Calculated properties

Ir$_{19}$La$_5$P$_{12}$ (space group #189) by r2SCAN → net magnetization 0.00 Bohr magnetons per atom
Dy2Mo2O7 (space group Fd-3m), (331) surface by r2SCAN → γ$_{surf}$ 1.41 J/m^2
lacroixite (AlFNaO$_4$P) by HSE06 → calculated electronic band gap 7.84 eV
Au$_2$Rb$_6$Se (01-15) (space group #166) by r²SCAN+rVV10 → γ$_{surf}$ 0.18 J/m^2